Calculated properties

Ba3CoMn2O9 (space group C2/m) | r2SCAN+U | net magnetic moment: 0.00 μB per atom